Computed values

| compound | symmetry | method | result |
|---|---|---|---|
| Cs<sub>2</sub>CuCl<sub>2</sub>F<sub>4</sub> | I4/mmm, no. 139 | DFT (r2SCAN) | volume per atom 20.8 Å³ per atom |
| AgIrF<sub>7</sub> | Pnma, no. 62 | DFT (r2SCAN) | density ρ 4.96 g/cm^3 |